Crystal  System  Method  Remark  Result
clean c-TaN(100) with a distorted structure  C atom (bonded to 3 H and N; C-N 1.45 Å) of intact adsorbed Sn(NMe2)4, areal coverage of 0.65 per square nanometer  r2SCAN ΔSCF on r2SCAN+rVV10 geometries  not checked against measurements; the thin slab distorts; the surface is metastable, as it has a lower form; the slab is probably too thin, so it may be 0.4 eV off; at best metastable, as a reacted form is lower  C 1s core-level shift excluding final-state screening (vs. C coordinated to 3 H and one N in Sn(NMe2)4 gas, adsorbate-free substrate work function added) 0.22 eV
(101) face of alpha-cristobalite SiO$_2$ carrying 4.9 hydroxyls per square nanometre as single silanols  C atom (in CHCoO2; bonded to H, 2 O and Co) of the adsorbed product of the step O-Co(C5H5)* + HCOOH → O-Co(O2CH)* + CpH (earlier: CoCp2 binds at O-H and loses Cp as CpH), areal coverage of 0.61 per square nanometer  r2SCAN ΔSCF on r2SCAN+rVV10 geometries  not checked against measurements; the product may have lower forms  initial-state part of the C 1s BE shift, referenced to C bonded to H and 2 O in gaseous HCOOH 0.31 eV
adsorbate-free W(110)  C atom (in CH3Al; bonded to 3 H and Al) of the adsorbed product of the step AlMe2* → AlMe* + Me* (earlier: AlMe3 monomer dissociates at its bond to Me), areal coverage of 0.88 per square nanometer  r2SCAN ΔSCF on r2SCAN+rVV10 geometries  not checked against measurements; the product may have lower forms  initial-state part of the C 1s shift (relative to C bonded to 3 H and Al in gaseous AlMe3, after adding the adsorbate-free surface's work function) 0.94 eV
aminated monoclinic HfO2(001), with 3.8 bridging NH2 and 3.8 bridging OH per nm²  C atom (in C7H5CoO2; bonded to O and Co) of reacted CoCp(CO)2 (turned into C7H7CoNO2 (with NH2 from the slab, on Hf)), coverage 0.95 per nm²  r2SCAN ΔSCF on r2SCAN+rVV10 geometries  not checked against measurements; the surface is metastable, as it has a lower form; other products may be lower  initial-state part of the C 1s shift (relative to C bonded to O and Co in gaseous CoCp(CO)2) -0.69 eV
bare hexagonal La2O3(0001)  C atom (bonded to H and 2 C; one of 3 alike) of intact adsorbed pyridine, coverage 0.83 per nm²  r2SCAN ΔSCF on r2SCAN+rVV10 geometries  not checked against measurements  initial-state part of the C 1s shift (relative to C bonded to H and 2 C in gaseous pyridine, a mean over 3 such atoms) 0.81 eV
β-Si$_3$N$_4$(0001) termination carrying 6.0 NH$_2$ + 6.0 NH per nm²  C atom (in C7H13N2Zr; bonded to 3 H and N; one of 2 alike) of the adsorbed product of the step N-Zr(C5H5)(NMe2)2* + NH3 → N-Zr(C5H5)(NH2)(NMe2)* + HNMe2 (earlier: ZrCp(NMe2)3 binds at N-H and loses NMe2 as HNMe2), areal coverage of 0.67 per square nanometer  r2SCAN ΔSCF on r2SCAN+rVV10 geometries  not checked against measurements; the product may have lower forms  initial-state part of the C 1s shift (relative to C bonded to 3 H and N in gaseous ZrCp(NMe2)3) -0.36 eV
SiO$_2$ on the (0001) and (000-1) surfaces of 4H-SiC  C atom (bonded to 1 H at 1.08 Å and 3 Si at 1.86 to 1.87 Å; bonded to the added H; 3.9 Å into the 4H-SiC from the interface at the Si face (0001) of 4H-SiC) at a Si vacancy with added 3 H (charge 0; spin moment 1 μB; 3.1 Å into the 4H-SiC from the interface at the Si face (0001) of 4H-SiC) in a stack  PBEsol ΔSCF on HSE06 geometries  atoms' shifts narrowly missed their lab check; one small model of the interface  C 1s initial-state shift with respect to the average binding energy in the interior of the 4H-SiC without the defect -0.32 eV; core-hole screening component of the carbon 1s XPS shift from the mean peak position inside the 4H-SiC without the defect 0.26 eV
bare Si0.5Ge0.5(100), with buckled dimers (p(2×2))  C atom (bonded to 2 O, and to Ge of the surface) of intact adsorbed CO2, coverage 0.82 per nm²  r2SCAN ΔSCF on r2SCAN+rVV10 geometries  not checked against measurements; one random arrangement of the alloy  initial-state term of ΔE$_B$(C 1s) relative to C attached to 2 O in CO$_2$ gas -1.22 eV